| crystal | case | theory | remark | result |
|---|---|---|---|---|
| wurtzite AlN with Hf on 8.33% of the cation sites and C on 8.33% of the anion sites | stress-free, one quasi-random Al44Hf4C4N44 cell | r2SCAN+rVV10 | - | cell volume divided by the number of cation sites 21.56 Å³; unit-cell c/a ratio 1.558; mean dimensionless internal parameter, u 0.3915 |
| amorphous In-Ga-Zn oxide (In:Ga:Zn = 5:1:6) | In atom (bonded to 6 O; 3.64 Å from the defect) at interstitial H (charge +1; as a hydroxyl; nearest metals Zn at 2.4 Å, Zn at 2.6 Å, In at 2.7 Å, In at 2.9 Å and Zn at 3.0 Å) | DFT (r2SCAN) | such values missed their lab check, which had only other elements; a learned potential made the glass | ¹¹⁵In NQCC (C_Q) 132 MHz; asymmetry parameter η of the electric field gradient tensor 0.33 |